Calculated properties

Compound, Symmetry, Method, Result, experimental value
ZnSb2O6, P42/mnm, Boltzmann equation in r²SCAN, "fraction of the phonon thermal conductivity carried by interband tunneling at 300 K (r2SCAN BTE) 1.85 %; κL,max/κL,min at 300 K (r2SCAN, BTE) 1.05; lattice thermal conductivity along the least conductive direction at 300 K (BTE, r2SCAN) 18.99 W m-1 K-1; mean relative phonon linewidth at 300 K (r2SCAN) 1.0 %; average lattice thermal conductivity at 300 K (r2SCAN) 19.28 W m-1 K-1", -
Ba3LiO21Ta3Ti5, Cmc21, Boltzmann equation in r²SCAN, fraction of the phonon thermal conductivity carried by interband tunneling at 300 K (r2SCAN BTE) 43.80 %; average phonon broadening relative to mode frequency at 300 K from the BTE with the r2SCAN functional 4.10 %, -
barium cadmium tantalum oxide (Ba3CdTa2O9), P-3m1, Boltzmann equation in r²SCAN, "fraction of the phonon thermal conductivity carried by interband tunneling at 300 K (r2SCAN BTE) 24.80 %; κL,max/κL,min at 300 K (r2SCAN, BTE) 1.49; lattice thermal conductivity along the least conductive direction at 300 K (BTE, r2SCAN) 1.77 W m-1 K-1; average phonon broadening relative to mode frequency at 300 K from the BTE with the r2SCAN functional 4.52 %; average lattice thermal conductivity at 300 K (r2SCAN) 2.36 W m-1 K-1", -
AlSbTeZn, R3m, Boltzmann equation in r²SCAN+rVV10, "fraction of the phonon thermal conductivity carried by interband tunneling at 300 K (r2SCAN BTE) 0.28 %; κL,max/κL,min at 300 K (r2SCAN, BTE) 1.08; lattice thermal conductivity along the least conductive direction at 300 K (BTE, r2SCAN) 15.71 W m-1 K-1; average phonon broadening relative to mode frequency at 300 K from the BTE with the r2SCAN functional 0.66 %; isotropically averaged lattice contribution to the thermal conductivity at 300 K (vdW-corrected r2SCAN) 16.5 W m-1 K-1", -
KAuSe2, P4/mbm, Boltzmann equation in r²SCAN+rVV10, "fraction of the phonon thermal conductivity carried by interband tunneling at 300 K (r2SCAN BTE) 2.50 %; κL,max/κL,min at 300 K (r2SCAN, BTE) 9.17; lattice thermal conductivity along the least conductive direction at 300 K (BTE, r2SCAN) 0.83 W m-1 K-1; average phonon broadening relative to mode frequency at 300 K from the BTE with the r2SCAN functional 2.63 %; mean κ_lat at T = 300 K obtained by solving the phonon Boltzmann equation with r2SCAN force constants 3.11 W m-1 K-1", -
lanthanum molybdenum oxide (La2Mo3O12), C2/c, Boltzmann equation in r²SCAN, fraction of the phonon thermal conductivity carried by interband tunneling at 300 K (r2SCAN BTE) 31.02 %; maximum-to-minimum directional phonon thermal conductivity ratio at 300 K from the r²SCAN functional 1.35; smallest principal value of the lattice thermal conductivity tensor at 300 K calculated with the r²SCAN functional 1.25 W m-1 K-1; mean relative phonon linewidth at 300 K (r2SCAN) 3.4 %; mean κ_lat at T = 300 K obtained by solving the phonon Boltzmann equation with r2SCAN force constants 1.42 W m-1 K-1, -
Ag2SiTe4Zn, I-4, Boltzmann equation in r²SCAN+rVV10, "fraction of the phonon thermal conductivity carried by interband tunneling at 300 K (r2SCAN BTE) 9.12 %; κL,max/κL,min at 300 K (r2SCAN, BTE) 1.08; lattice thermal conductivity along the least conductive direction at 300 K (BTE, r2SCAN) 0.96 W m-1 K-1; average phonon broadening relative to mode frequency at 300 K from the BTE with the r2SCAN functional 3.84 %; mean κ_lat at T = 300 K obtained by solving the phonon Boltzmann equation with r2SCAN force constants 1.01 W m-1 K-1", -
As2CuGa3Te2, P-4m2, Boltzmann equation in r²SCAN, "fraction of the phonon thermal conductivity carried by interband tunneling at 300 K (r2SCAN BTE) 0.42 %; κL,max/κL,min at 300 K (r2SCAN, BTE) 1.63; lattice thermal conductivity along the least conductive direction at 300 K (BTE, r2SCAN) 9.34 W m-1 K-1; average phonon broadening relative to mode frequency at 300 K from the BTE with the r2SCAN functional 0.69 %; mean κ_lat at T = 300 K obtained by solving the phonon Boltzmann equation with r2SCAN force constants 13.26 W m-1 K-1", -
ordered Ge0.5Si0.5S2, I-4, Boltzmann equation in r²SCAN, "fraction of the phonon thermal conductivity carried by interband tunneling at 300 K (r2SCAN BTE) 1.00 %; κL,max/κL,min at 300 K (r2SCAN, BTE) 1.35; lattice thermal conductivity along the least conductive direction at 300 K (BTE, r2SCAN) 8.42 W m-1 K-1; average phonon broadening relative to mode frequency at 300 K from the BTE with the r2SCAN functional 0.70 %; average lattice thermal conductivity at 300 K (r2SCAN) 9.4 W m-1 K-1", -
Ba4SiAs4, P-43n, Boltzmann equation in r²SCAN+rVV10, "fraction of the phonon thermal conductivity carried by interband tunneling at 300 K (r2SCAN BTE) 21.06 %; κL,max/κL,min at 300 K (r2SCAN, BTE) 1.00; lattice thermal conductivity along the least conductive direction at 300 K (BTE, r2SCAN) 1.44 W m-1 K-1; average phonon broadening relative to mode frequency at 300 K from the BTE with the r2SCAN functional 1.97 %; isotropically averaged lattice contribution to the thermal conductivity at 300 K (vdW-corrected r2SCAN) 1.44 W m-1 K-1", -
wollastonite (CaO3Si), P-1, Boltzmann equation in r²SCAN, fraction of the phonon thermal conductivity carried by interband tunneling at 300 K (r2SCAN BTE) 13.11 %; maximum-to-minimum directional phonon thermal conductivity ratio at 300 K from the r²SCAN functional 1.67; smallest principal value of the lattice thermal conductivity tensor at 300 K calculated with the r²SCAN functional 3.43 W m-1 K-1; mean relative phonon linewidth at 300 K (r2SCAN) 2.0 %; mean κ_lat at T = 300 K obtained by solving the phonon Boltzmann equation with r2SCAN force constants 4.62 W m-1 K-1, "thermal conductivity = 4.03 W/(m K) (wollastonite, polycrystal, 298 K, average over crystal orientations)"
Sc4GeTe4, C2/m, Boltzmann equation in r²SCAN, fraction of the phonon thermal conductivity carried by interband tunneling at 300 K (r2SCAN BTE) 3.00 %; average phonon broadening relative to mode frequency at 300 K from the BTE with the r2SCAN functional 1.20 %, -
CdIn2SnAs4, I-42m, Boltzmann equation in r²SCAN+rVV10, fraction of the phonon thermal conductivity carried by interband tunneling at 300 K (r2SCAN BTE) 1.02 %; average phonon broadening relative to mode frequency at 300 K from the BTE with the r2SCAN functional 1.06 %, -
Mg3NF3, Pm-3m, Boltzmann equation in r²SCAN, "fraction of the phonon thermal conductivity carried by interband tunneling at 300 K (r2SCAN BTE) 3.26 %; κL,max/κL,min at 300 K (r2SCAN, BTE) 1.00; lattice thermal conductivity along the least conductive direction at 300 K (BTE, r2SCAN) 19.35 W m-1 K-1; average phonon broadening relative to mode frequency at 300 K from the BTE with the r2SCAN functional 1.61 %; mean κ_lat at T = 300 K obtained by solving the phonon Boltzmann equation with r2SCAN force constants 19.35 W m-1 K-1; r2SCAN orientationally averaged lattice thermal conductivity κ_lat for 20 nm grains at 300 K 7.71 W m-1 K-1", -
lanthanum gallium zirconium oxide (La3Ga5ZrO14), P321, Boltzmann equation in r²SCAN, "fraction of the phonon thermal conductivity carried by interband tunneling at 300 K (r2SCAN BTE) 40.24 %; κL,max/κL,min at 300 K (r2SCAN, BTE) 1.45; smallest principal value of the lattice thermal conductivity tensor at 300 K calculated with the r²SCAN functional 1.19 W m-1 K-1; average phonon broadening relative to mode frequency at 300 K from the BTE with the r2SCAN functional 3.65 %; mean κ_lat at T = 300 K obtained by solving the phonon Boltzmann equation with r2SCAN force constants 1.37 W m-1 K-1", -
LaTaN3, P21/c, Boltzmann equation in r²SCAN, "fraction of the phonon thermal conductivity carried by interband tunneling at 300 K (r2SCAN BTE) 6.94 %; κL,max/κL,min at 300 K (r2SCAN, BTE) 1.45; lattice thermal conductivity along the least conductive direction at 300 K (BTE, r2SCAN) 4.67 W m-1 K-1; average phonon broadening relative to mode frequency at 300 K from the BTE with the r2SCAN functional 1.60 %; mean κ_lat at T = 300 K obtained by solving the phonon Boltzmann equation with r2SCAN force constants 5.38 W m-1 K-1; r2SCAN orientationally averaged lattice thermal conductivity κ_lat for 20 nm grains at 300 K 2.82 W m-1 K-1", -
Ca2Ti3O8, C2/m, Boltzmann equation in r²SCAN, fraction of the phonon thermal conductivity carried by interband tunneling at 300 K (r2SCAN BTE) 25.93 %; maximum-to-minimum directional phonon thermal conductivity ratio at 300 K from the r²SCAN functional 1.2; smallest principal value of the lattice thermal conductivity tensor at 300 K calculated with the r²SCAN functional 2.77 W m-1 K-1; mean relative phonon linewidth at 300 K (r2SCAN) 7.1 %; mean κ_lat at T = 300 K obtained by solving the phonon Boltzmann equation with r2SCAN force constants 3.06 W m-1 K-1, -
aluminum fluoride (AlF3), Cmcm, Boltzmann equation in r²SCAN, fraction of the phonon thermal conductivity carried by interband tunneling at 300 K (r2SCAN BTE) 8.51 %; maximum-to-minimum directional phonon thermal conductivity ratio at 300 K from the r²SCAN functional 1.54; smallest principal value of the lattice thermal conductivity tensor at 300 K calculated with the r²SCAN functional 8.71 W m-1 K-1; mean relative phonon linewidth at 300 K (r2SCAN) 1.2 %; mean κ_lat at T = 300 K obtained by solving the phonon Boltzmann equation with r2SCAN force constants 10.73 W m-1 K-1, "AlF3 (phase not stated): thermal conductivity = 0.31 W/(m K) (cross-plane, 0.194-0.544 um film on sapphire)"
CuIn3Sb2Te2, P-4m2, Boltzmann equation in r²SCAN, fraction of the phonon thermal conductivity carried by interband tunneling at 300 K (r2SCAN BTE) 1.17 %; mean relative phonon linewidth at 300 K (r2SCAN) 1.3 %, -
ScO2, C2/m, Boltzmann equation in r²SCAN, "fraction of the phonon thermal conductivity carried by interband tunneling at 300 K (r2SCAN BTE) 1.03 %; κL,max/κL,min at 300 K (r2SCAN, BTE) 1.18; lattice thermal conductivity along the least conductive direction at 300 K (BTE, r2SCAN) 22.35 W m-1 K-1; mean relative phonon linewidth at 300 K (r2SCAN) 0.8 %; mean κ_lat at T = 300 K obtained by solving the phonon Boltzmann equation with r2SCAN force constants 24.40 W m-1 K-1", -
strontium calcium tungsten nitride (SrCa2WN4), Pbca, Boltzmann equation in r²SCAN, fraction of the phonon thermal conductivity carried by interband tunneling at 300 K (r2SCAN BTE) 19.90 %; average phonon broadening relative to mode frequency at 300 K from the BTE with the r2SCAN functional 2.59 %, -
cesium magnesium scandium sulfide (CsMgScS3), Cmcm, Boltzmann equation in r²SCAN, "fraction of the phonon thermal conductivity carried by interband tunneling at 300 K (r2SCAN BTE) 7.00 %; κL,max/κL,min at 300 K (r2SCAN, BTE) 3.53; lattice thermal conductivity along the least conductive direction at 300 K (BTE, r2SCAN) 0.91 W m-1 K-1; average phonon broadening relative to mode frequency at 300 K from the BTE with the r2SCAN functional 2.50 %; mean κ_lat at T = 300 K obtained by solving the phonon Boltzmann equation with r2SCAN force constants 2.23 W m-1 K-1; r2SCAN orientationally averaged lattice thermal conductivity κ_lat for 20 nm grains at 300 K 1.4 W m-1 K-1", -
Ag2BeGeO4, I-4, Boltzmann equation in r²SCAN, "fraction of the phonon thermal conductivity carried by interband tunneling at 300 K (r2SCAN BTE) 15.73 %; κL,max/κL,min at 300 K (r2SCAN, BTE) 1.49; lattice thermal conductivity along the least conductive direction at 300 K (BTE, r2SCAN) 1.31 W m-1 K-1; average phonon broadening relative to mode frequency at 300 K from the BTE with the r2SCAN functional 4.18 %; mean κ_lat at T = 300 K obtained by solving the phonon Boltzmann equation with r2SCAN force constants 1.73 W m-1 K-1", -
Ag2MgSiTeS3, Cm, Boltzmann equation in r²SCAN, "fraction of the phonon thermal conductivity carried by interband tunneling at 300 K (r2SCAN BTE) 19.11 %; κL,max/κL,min at 300 K (r2SCAN, BTE) 2.13; lattice thermal conductivity along the least conductive direction at 300 K (BTE, r2SCAN) 0.53 W m-1 K-1; mean relative phonon linewidth at 300 K (r2SCAN) 5.8 %; mean κ_lat at T = 300 K obtained by solving the phonon Boltzmann equation with r2SCAN force constants 0.76 W m-1 K-1", -
scandium iridium oxide (Sc2IrO6), P42/mnm, Boltzmann equation in r²SCAN, fraction of the phonon thermal conductivity carried by interband tunneling at 300 K (r2SCAN BTE) 2.52 %; mean relative phonon linewidth at 300 K (r2SCAN) 1.6 %, -
platinum indium selenide (Pt2InSe3), P-3m1, Boltzmann equation in r²SCAN+rVV10, fraction of the phonon thermal conductivity carried by interband tunneling at 300 K (r2SCAN BTE) 5.68 %; average phonon broadening relative to mode frequency at 300 K from the BTE with the r2SCAN functional 1.37 %, -
Cu2MgS4Si, Pmn21, Boltzmann equation in r²SCAN, "fraction of the phonon thermal conductivity carried by interband tunneling at 300 K (r2SCAN BTE) 4.00 %; κL,max/κL,min at 300 K (r2SCAN, BTE) 1.30; lattice thermal conductivity along the least conductive direction at 300 K (BTE, r2SCAN) 4.15 W m-1 K-1; average phonon broadening relative to mode frequency at 300 K from the BTE with the r2SCAN functional 2.70 %; average lattice thermal conductivity at 300 K (r2SCAN) 4.84 W m-1 K-1", -
CdGa4Sb4Se, R3m, Boltzmann equation in r²SCAN+rVV10, "fraction of the phonon thermal conductivity carried by interband tunneling at 300 K (r2SCAN BTE) 0.80 %; κL,max/κL,min at 300 K (r2SCAN, BTE) 1.66; lattice thermal conductivity along the least conductive direction at 300 K (BTE, r2SCAN) 7.74 W m-1 K-1; average phonon broadening relative to mode frequency at 300 K from the BTE with the r2SCAN functional 0.92 %; isotropically averaged lattice contribution to the thermal conductivity at 300 K (vdW-corrected r2SCAN) 11.13 W m-1 K-1", -
hafnium tin oxide (Hf3SnO8), P2, Boltzmann equation in r²SCAN, "fraction of the phonon thermal conductivity carried by interband tunneling at 300 K (r2SCAN BTE) 2.68 %; κL,max/κL,min at 300 K (r2SCAN, BTE) 1.55; lattice thermal conductivity along the least conductive direction at 300 K (BTE, r2SCAN) 8.49 W m-1 K-1; average phonon broadening relative to mode frequency at 300 K from the BTE with the r2SCAN functional 1.28 %; average lattice thermal conductivity at 300 K (r2SCAN) 11.41 W m-1 K-1", -
Ca2Ga4O18Si5, Cccm, Boltzmann equation in r²SCAN, fraction of the phonon thermal conductivity carried by interband tunneling at 300 K (r2SCAN BTE) 18.76 %; average phonon broadening relative to mode frequency at 300 K from the BTE with the r2SCAN functional 2.23 %, -
ordered GaSb0.5P0.5, R3m, Boltzmann equation in r²SCAN, fraction of the phonon thermal conductivity carried by interband tunneling at 300 K (r2SCAN BTE) 0.22 %; average phonon broadening relative to mode frequency at 300 K from the BTE with the r2SCAN functional 0.74 %, -
silver magnesium gallium telluride (AgMgGaTe3), Cm, Boltzmann equation in r²SCAN+rVV10, "fraction of the phonon thermal conductivity carried by interband tunneling at 300 K (r2SCAN BTE) 3.11 %; κL,max/κL,min at 300 K (r2SCAN, BTE) 1.50; lattice thermal conductivity along the least conductive direction at 300 K (BTE, r2SCAN) 1.68 W m-1 K-1; average phonon broadening relative to mode frequency at 300 K from the BTE with the r2SCAN functional 2.65 %; mean κ_lat at T = 300 K obtained by solving the phonon Boltzmann equation with r2SCAN force constants 1.98 W m-1 K-1", -